First-principles data

At the r²SCAN level, Cu2NaPSe4 (I-42m, No. 121) shows an electron effective mass of 0.19 electron masses.

At the PBEsol+SOC level, IrKS2 (R3m, No. 160) shows an electron effective mass of 0.43 electron masses.

At the HLE17 level, Ge4SSeTe2 (Pm) shows an electron effective mass of 0.30 electron masses.

At the MGGAC level, IrCsO2 (R-3m, No. 166) shows an electron effective mass of 0.90 electron masses.

At the r²SCAN level, Ga2BP3 (P3m1, No. 156) (remark: doubtful) shows an electron effective mass of 0.38 electron masses.

According to GGA-PBEsol, Zn2MgSeTeS (Cm, No. 8) has an electron effective mass of 0.12 electron masses.

According to r²SCAN+D3(BJ), Ca4O4BrCl3 (Cm, No. 8) (remark: doubtful) has an electron effective mass of 1.32 electron masses.

At the r²SCAN level, Ca6Si2SO (C2/m, No. 12) shows an electron effective mass of 0.26 electron masses.